- SiSn(0001) in R-3m, no. 166, 6.9 Å film, hydrogen-capped: HSE06@PBE calculated band gap 1.4 eV
- NaAlO2 in Pna21: AM05 calculated band gap 3.8 eV
- Nb4Ta2CN2 in C2, no. 5: PBEsol calculated band gap 0.0 eV
- HfZrNbN3 in Imm2, (010) surface, 8.9 Å film: LDA calculated band gap 0.0 eV
- Sn3S2Se4 in Cm, no. 8, nanosheet, 2 layers: HSE06@PBE calculated band gap 1.3 eV
- MoGeO4 in Cmmm, (010) surface, 6.7 Å film: r2SCAN (remark: not the ground state) calculated band gap 0.0 eV
- 4H-SiC(10-10), 5.3 Å film, hydrogen-capped: HSE06@PBE calculated band gap 4.2 eV; vs experimental value: bulk SiC (4H, P63mc): band gap = 3.2 eV (300 K)
- MoWSi4 in Cmmm, no. 65: BLYP calculated band gap 0.0 eV